Computed values

| Crystal | Symmetry | System | lab value | Method | Remark | Result |
|---|---|---|---|---|---|---|
| NaAu₃S₂ | #12 | - | - | DFT (PBE) | - | mean electron mass 0.37 electron masses |
| Ti₂ZrN₃ | #164 | - | - | DFT (PBE) | - | energy of formation -1.58 eV per atom |
| Ti₃Nb₃C₄ | #164 | at p = 10 GPa | - | r2SCAN meta-GGA | - | lattice constant a 3.055 Å; lattice constant c 15.11 Å; density 6.394 g/cm³; mean distance to the nearest neighbour 2.113 Å; shortest distance from Ti to its first shell of neighbours 2.056 Å; longest distance from Ti to its first shell of neighbours 2.177 Å |
| Sr₃SiS | #156 | - | - | DFT (PBEsol) | - | computed smallest direct gap 0.613 eV |
| cubic CdSe | #216 | - | band gap 1.71 eV (zinc blende) | GW (G₀W₀@LDA) | - | computed band gap 1.02 eV |
| LiYZn4Ge4 | P4mm | - | - | optB88-vdW | - | energy of formation -0.19 eV per atom |
| PbGeO₄ | #65 | - | - | DFT (PBE) | without LO-TO splitting | top optical phonon 672 cm⁻¹ |
| WMoGe2Si2 | Cmmm | - | - | DFT (PBE) | - | computed band gap 0.00 eV |
| ordered Sn₀.₂₅Si₀.₇₅C | #156 | - | - | GFN1-xTB (tight binding) | - | volume 11.7 Å³ per atom |
| MgCdZn₄O₆ | #10 | (001)-plane biaxial strain: -0.8% | - | r2SCAN meta-GGA | - | mean electron mass 0.22 electron masses |
| 2H-PbI2 | P-3m1 | - | band gap 2.32 eV (298 K, direct) | PBE0 | - | computed smallest direct gap 3.503 eV |
| AgSbBr4 | P3m1 | - | - | PBE+D3(BJ) | - | hole mass (harmonic mean over directions) 1.087 m_e |